DFT results

SrLa2YS4 (P2/m) was studied in r²SCAN, where its nearest-neighbour bond length d(Y–S) equals 2.82 Å, its nearest-neighbour bond length d(La–S) equals 2.91 Å and its nearest-neighbour bond length d(Sr–S) equals 2.91 Å.
BaCuO2 (P63/mmc) was studied in r²SCAN+U, where its nearest-neighbour bond length d(Cu–O) equals 1.73 Å and its nearest-neighbour bond length d(Ba–O) equals 2.69 Å.
Within r²SCAN+rVV10, Y2SiBr2 (P-3m1) is found to have a nearest-neighbour bond length d(Y–Si) of 2.85 Å and a nearest-neighbour bond length d(Y–Br) of 2.95 Å.
TaNiIr (C2/m) was studied in r²SCAN, where its nearest-neighbour bond length d(Ta–Ir) equals 2.62 Å and its nearest-neighbour bond length d(Ta–Ni) equals 2.65 Å.
Within r²SCAN, MnNi4Sn (C2/m) is found to have a Ni–Ni nearest-neighbor distance of 2.48 Å, a nearest-neighbour bond length d(Mn–Ni) of 2.54 Å and a nearest-neighbour bond length d(Ni–Sn) of 2.60 Å.
Within r²SCAN+U, Cu3TiO4 (C2/m) is found to have a nearest-neighbour bond length d(Cu–O) of 1.84 Å and a nearest-neighbour bond length d(Ti–O) of 1.95 Å.
Mg2AgAu4Sn (R-3m) was studied in r²SCAN, where its nearest-neighbour bond length d(Mg–Au) equals 2.79 Å, its nearest-neighbour bond length d(Ag–Au) equals 2.85 Å and its nearest-neighbour bond length d(Au–Sn) equals 2.89 Å.
Within r²SCAN+U, SrCa3Mn2O8 (P4mm) is found to have a nearest-neighbour bond length d(Mn–O) of 1.86 Å, a nearest-neighbour bond length d(Ca–O) of 2.26 Å and a nearest-neighbour bond length d(Sr–O) of 2.40 Å.
Within r²SCAN+U, CaBiCrO5 (P21/c) is found to have a nearest-neighbour bond length d(Cr–O) of 1.68 Å, a nearest-neighbour bond length d(Bi–O) of 2.12 Å and a nearest-neighbour bond length d(Ca–O) of 2.30 Å.
Ba2SrAl2Ge2 (Immm) was studied in r²SCAN, where its Al–Al nearest-neighbor distance equals 2.53 Å, its nearest-neighbour bond length d(Al–Ge) equals 2.56 Å, its nearest-neighbour bond length d(Ba–Ge) equals 3.45 Å and its nearest-neighbour bond length d(Sr–Al) equals 3.53 Å.
Within r²SCAN+rVV10, La6SiAs2Se3 (C2/m) is found to have a nearest-neighbour bond length d(La–Si) of 3.01 Å, a nearest-neighbour bond length d(La–As) of 3.03 Å and a nearest-neighbour bond length d(La–Se) of 3.10 Å.
Within r²SCAN+rVV10, Zr2BBr2 (R-3m) is found to have a nearest-neighbour bond length d(Zr–B) of 2.42 Å and a nearest-neighbour bond length d(Zr–Br) of 2.80 Å.
Within r²SCAN, Am2(CN2)Cl2 (C2/m) is found to have a nearest-neighbour bond length d(C–N) of 1.23 Å, a nearest-neighbour bond length d(Am–N) of 2.57 Å and a nearest-neighbour bond length d(Am–Cl) of 2.97 Å.
PdAu6 (P4/mmm) was studied in r²SCAN, where its Au–Au nearest-neighbor distance equals 2.80 Å and its nearest-neighbour bond length d(Pd–Au) equals 2.82 Å.
Li4ThU3Se8 (R-3m) was studied in r²SCAN, where its nearest-neighbour bond length d(Li–Se) equals 2.85 Å, its nearest-neighbour bond length d(Th–Se) equals 2.94 Å and its nearest-neighbour bond length d(U–Se) equals 2.94 Å.
Cs3PbPu2O9 (Cm) was studied in r²SCAN, where its nearest-neighbour bond length d(Pu–O) equals 1.82 Å, its nearest-neighbour bond length d(Pb–O) equals 2.27 Å and its nearest-neighbour bond length d(Cs–O) equals 3.07 Å.